DFT results

Zr3N2O3 (No. 36), (001)-plane biaxial strain: -1.5%; r²SCAN; longest N bond length in the first coordination shell: 2.228 angstrom; ε_⊥ (normal to the (001) plane): 1.195 %
Ti2Nb2CN3 (No. 65); GGA-PBEsol; longest N bond length in the first coordination shell: 2.226 angstrom
ZrTi5N6 (C2/m), -1% biaxial strain in the (001) plane; r²SCAN; longest N bond length in the first coordination shell: 2.200 angstrom; ε_⊥ (normal to the (001) plane): 0.716 %
GeSi2N4 (No. 11), (001)-plane biaxial strain: +1.6%; GGA-PBE; longest N bond length in the first coordination shell: 1.877 angstrom; ε_⊥ (normal to the (001) plane): -1.153 %
Ta2NS (No. 38), uniaxial strain ∥ [010]: +2.4%; GGA-PBEsol; longest N bond length in the first coordination shell: 2.291 angstrom; mean strain normal to the load axis: -0.610 %
Sc4YN5 (No. 12), (001)-plane biaxial strain: -1%; r²SCAN; longest N bond length in the first coordination shell: 2.368 angstrom; ε_⊥ (normal to the (001) plane): 0.532 %
Ti2ZrHf3N6 (No. 2), (001)-plane biaxial strain: -0.8%; r²SCAN; longest N bond length in the first coordination shell: 2.260 angstrom; ε_⊥ (normal to the (001) plane): 0.609 %
InBN2 (No. 8), uniaxial strain ∥ [010]: +1%; r²SCAN; longest N bond length in the first coordination shell: 1.547 angstrom; mean strain normal to the load axis: -0.201 %
Al5NP4 (No. 44); GGA-PBE; longest N bond length in the first coordination shell: 2.116 angstrom
AlIn3N2Sb2 (No. 35), at 1 GPa; r²SCAN; longest N bond length in the first coordination shell: 1.851 angstrom; change in cell volume: -1.321 %
NbMoN2 (Pmm2); GGA-PBEsol; longest N bond length in the first coordination shell: 2.192 angstrom
TiZr2HfN4 (No. 10), (001)-plane biaxial strain: +2.4%; r²SCAN; longest N bond length in the first coordination shell: 2.304 angstrom; ε_⊥ (normal to the (001) plane): -1.932 %
ordered W0.5Mo0.5N (No. 9), (001)-plane biaxial strain: -1%; r²SCAN; longest N bond length in the first coordination shell: 2.246 angstrom; ε_⊥ (normal to the (001) plane): 0.702 %
TaNb2N3 (Amm2), +0.75% uniaxial strain along [100]; GGA-PBEsol; longest N bond length in the first coordination shell: 2.238 angstrom; mean strain normal to the load axis: -0.135 %
wurtzite-derived ZnSiN2, uniaxial strain ∥ [010]: -1%; GGA-PBEsol; longest N bond length in the first coordination shell: 1.754 angstrom; mean strain normal to the load axis: 0.258 %
HfTi2CN2 (No. 71); GGA-PBEsol; longest N bond length in the first coordination shell: 2.196 angstrom